With BEEF-vdW, we obtain for PbHgSrBa (F-43m) a longitudinal speed of sound in a polycrystal of 2.593 km/s, a transverse speed of sound in a polycrystal of 1.567 km/s and an elastic Debye temperature of 154.1 K.
Calculations on InGa3AsBi3 (Amm2) with DFT-PBEsol yield a bulk modulus of 44 GPa.
Calculations on α-krypton difluoride (I4/mmm) (at 1 GPa) with vdW-DF2 yield a volume of 18 Å³/atom.
With PET-OMat-S (machine-learned potential), we obtain for Sn3NiAu3 (R-3) (remark: without LO-TO splitting) a top optical phonon of 162 cm-1.
With BLYP, we obtain for TlMoOF2 (Imma) (C2/m order) (remark: doubtful: it includes the strain energy of another functional's geometry) an energy of formation of -1.8 eV/atom.
Calculations on CsAu (cesium auride) (Pm-3m) (at 8 GPa) with DFT-PBEsol (remark: doubtful) yield a mean electron mass of 0.06 m_e.
With optPBE-vdW, we obtain for Ag3Mg5 (Cmmm) a volume of 19 Å³/atom.
With DFT-PBEsol, we obtain for RhLi2Na2O4 (C2/m) a net moment of 0.1 μB/atom.